The fluorine–hydrogen complex (F_N–H_i) in GaN (total magnetic moment 0 μB for q = +3 and 1 μB for q = +2) was studied in DFT-r2SCAN (remark: one charge is never the lowest (negative U); the pair isn't bound at some charges; from an extrapolated curve; such values missed their lab check), where its relaxation energy in charge state +2, from the equilibrium geometry of charge state +3 equals 0.92 eV.
The nitrogen–oxygen complex (N_C–O_C) in 4H-SiC in P63mc, no. 186 (hexagonal and quasi-cubic C sites, net spin 1 μB at charge 0 and 0 μB at charge -1, metastable configuration at charge 0) was studied in HISS (remark: one charge is never the lowest (negative U); it has rearranged away from the named sites; such values missed their lab check), where its relaxation energy in charge state 0, from the equilibrium geometry of charge state -1 equals 0.67 eV.
Within DFT-HSE06, a ruthenium atom occupying an indium lattice site (Ru_In) in bixbyite In2O3 in Ia-3, no. 206 (In site, CN = 6 (O), d_avg = 2.18 Å, M = 3 μB (q = +2), 2 μB (q = +1)) (remark: such values missed their lab check) is found to have a relaxation energy in charge state +2, from the equilibrium geometry of charge state +1 of 0.72 eV, a Huang–Rhys factor S for relaxation in charge state +2 from the geometry of charge state +1 of 14, an effective mode energy in charge state +2, one-dimensional +2/+1 configuration coordinate of 44 meV, a relaxation energy in charge state +1, from the equilibrium geometry of charge state +2 of 0.72 eV, a Huang–Rhys factor S for relaxation in charge state +1 from the geometry of charge state +2 of 15 and an effective mode energy in charge state +1, one-dimensional +2/+1 configuration coordinate of 44 meV.
Within DD-r²SCAN, a titanium atom occupying a lanthanum lattice site (Ti_La) in hexagonal La2O3 (spin-polarized, total moment 1 μB at charge state 0 and 0 μB at charge state -1, not the lowest-energy structure but a metastable one at charge state -1) (remark: a lower electronic state was found; from an extrapolated curve; such values missed their lab check) is found to have a relaxation energy in charge state -1, from the equilibrium geometry of charge state 0 of 0.96 eV and a Huang–Rhys factor S for relaxation in charge state -1 from the geometry of charge state 0 of 28.
Within DD-r²SCAN, the aluminum–vacancy complex (Al_Hf–V_O) in monoclinic HfO2 in P21/c, no. 14 (O site, CN = 4 (Hf), d_avg = 2.20 Å, M = 0 μB (q = -1), 1 μB (q = -2)) (remark: the pair isn't bound at some charges; such values missed their lab check) is found to have a relaxation energy in charge state -1, from the equilibrium geometry of charge state -2 of 0.93 eV, a Huang–Rhys factor S for relaxation in charge state -1 from the geometry of charge state -2 of 25, an effective mode energy in charge state -1, one-dimensional -1/-2 configuration coordinate of 29 meV and an effective mode energy in charge state -2, one-dimensional -1/-2 configuration coordinate of 28 meV.
Within DFT-r2SCAN, a gold atom occupying a titanium lattice site (Au_Ti) in antiferrodistortive TiSrO3 (total magnetic moment 0 μB for q = -1 and 1 μB for q = -2) (remark: one charge is never the lowest (negative U); depends on the cell's size; may include a distortion of the host itself; such values missed their lab check) is found to have a relaxation energy in charge state -1, from the equilibrium geometry of charge state -2 of 1.02 eV, a Huang–Rhys factor S for relaxation in charge state -1 from the geometry of charge state -2 of 29, an effective mode energy in charge state -1, one-dimensional -1/-2 configuration coordinate of 28 meV, an effective mode energy in charge state -2, one-dimensional -1/-2 configuration coordinate of 28 meV and an emission linewidth at 0 K for hole capture by the -2 charge state of 0.49 eV.
Within DFT-r2SCAN, a missing silicon atom (V_Si) in ZrSiO4 in I41/amd, no. 141 (spin-polarized, total moment 0 μB at charge state -2 and 1 μB at charge state -3, not the lowest-energy structure but a metastable one at charge state -2) (remark: one charge is never the lowest (negative U); a lower electronic state was found; such values missed their lab check) is found to have a relaxation energy in charge state -2, from the equilibrium geometry of charge state -3 of 1.14 eV and a relaxation energy in charge state -3, from the equilibrium geometry of charge state -2 of 4.63 eV.
Within HISS, a silicon atom occupying a phosphorus lattice site (Si_P) in GaP (total magnetic moment 1 μB for q = 0 and 0 μB for q = -1) (remark: from an extrapolated curve; such values missed their lab check) is found to have a relaxation energy in charge state 0, from the equilibrium geometry of charge state -1 of 0.20 eV and a Huang–Rhys factor S for relaxation in charge state 0 from the geometry of charge state -1 of 8.8.
Within HISS, the aluminum–iron complex (Al_Si–Fe_i) in Si (total magnetic moment 4 μB for q = +1 and 3 μB for q = 0) (remark: such values missed their lab check) is found to have a relaxation energy in charge state +1, from the equilibrium geometry of charge state 0 of 0.10 eV, a Huang–Rhys factor S for relaxation in charge state +1 from the geometry of charge state 0 of 5.4, an effective mode energy in charge state +1, one-dimensional +1/0 configuration coordinate of 19 meV, a relaxation energy in charge state 0, from the equilibrium geometry of charge state +1 of 0.11 eV, a Huang–Rhys factor S for relaxation in charge state 0 from the geometry of charge state +1 of 5.7 and an effective mode energy in charge state 0, one-dimensional +1/0 configuration coordinate of 19 meV.
Within DD-r²SCAN, the calcium–vacancy complex (Ca_Al–V_N) in AlN (total magnetic moment 1 μB for q = -1 and 0 μB for q = -2) (remark: a lower electronic state was found; such values missed their lab check) is found to have a relaxation energy in charge state -1, from the equilibrium geometry of charge state -2 of 0.78 eV, a Huang–Rhys factor S for relaxation in charge state -1 from the geometry of charge state -2 of 22, an effective mode energy in charge state -1, one-dimensional -1/-2 configuration coordinate of 29 meV, a relaxation energy in charge state -2, from the equilibrium geometry of charge state -1 of 0.73 eV, a Huang–Rhys factor S for relaxation in charge state -2 from the geometry of charge state -1 of 16 and an effective mode energy in charge state -2, one-dimensional -1/-2 configuration coordinate of 37 meV.
A silver atom occupying a zirconium lattice site (Ag_Zr) in monoclinic ZrO2 in P21/c, no. 14 (total magnetic moment 0 μB for q = +1 and 1 μB for q = 0) was studied in DFT-HSE06 (remark: the same atoms are lower as another defect; the spin is unsure; one charge is never the lowest (negative U); from an extrapolated curve; such values missed their lab check), where its relaxation energy in charge state +1, from the equilibrium geometry of charge state 0 equals 4.39 eV.
An iridium atom occupying a silicon lattice site (Ir_Si) in zinc-blende SiGe (ordered alloy, total magnetic moment 1 μB for q = 0 and 0 μB for q = -1) was studied in HISS (remark: the same atoms are lower as another defect; the spin is unsure; such values missed their lab check), where its relaxation energy in charge state 0, from the equilibrium geometry of charge state -1 equals 0.21 eV, its Huang–Rhys factor S for relaxation in charge state 0 from the geometry of charge state -1 equals 16, its effective mode energy in charge state 0, one-dimensional 0/-1 configuration coordinate equals 13 meV, its relaxation energy in charge state -1, from the equilibrium geometry of charge state 0 equals 0.19 eV, its Huang–Rhys factor S for relaxation in charge state -1 from the geometry of charge state 0 equals 15 and its effective mode energy in charge state -1, one-dimensional 0/-1 configuration coordinate equals 13 meV.
Within DD-r²SCAN, a technetium atom occupying a magnesium lattice site (Tc_Mg) in MgO (total magnetic moment 1 μB for q = 0 and 0 μB for q = -1) (remark: such values missed their lab check) is found to have a relaxation energy in charge state 0, from the equilibrium geometry of charge state -1 of 1.23 eV, a Huang–Rhys factor S for relaxation in charge state 0 from the geometry of charge state -1 of 16, an effective mode energy in charge state 0, one-dimensional 0/-1 configuration coordinate of 74 meV, a relaxation energy in charge state -1, from the equilibrium geometry of charge state 0 of 1.27 eV, a Huang–Rhys factor S for relaxation in charge state -1 from the geometry of charge state 0 of 16 and an effective mode energy in charge state -1, one-dimensional 0/-1 configuration coordinate of 73 meV.
Within DFT-r2SCAN, the zinc–vacancy complex (Zn_Ga–V_Ga) in GaAs (total magnetic moment 2 μB for q = 0 and 1 μB for q = -1) (remark: the same atoms are lower as another defect; it has rearranged away from the named sites; the spin is unsure; such values missed their lab check) is found to have a relaxation energy in charge state -1, from the equilibrium geometry of charge state 0 of 0.65 eV.
Within DD-r²SCAN, a nitrogen interstitial (N_i) in diamond (C) (total magnetic moment 1 μB for q = 0 and 0 μB for q = -1) (remark: such values missed their lab check) is found to have a relaxation energy in charge state 0, from the equilibrium geometry of charge state -1 of 0.06 eV, a Huang–Rhys factor S for relaxation in charge state 0 from the geometry of charge state -1 of 0.66, an effective mode energy in charge state 0, one-dimensional 0/-1 configuration coordinate of 94 meV, a relaxation energy in charge state -1, from the equilibrium geometry of charge state 0 of 0.06 eV, a Huang–Rhys factor S for relaxation in charge state -1 from the geometry of charge state 0 of 0.65 and an effective mode energy in charge state -1, one-dimensional 0/-1 configuration coordinate of 93 meV.
A hydrogen interstitial (H_i) in cuprite (Cu2O) (spin-polarized, total moment 1 μB at charge state 0 and 0 μB at charge state -1, not the lowest-energy structure but a metastable one at charge state 0) was studied in DD-r²SCAN (remark: from an extrapolated curve; such values missed their lab check), where its relaxation energy in charge state 0, from the equilibrium geometry of charge state -1 equals 0.33 eV.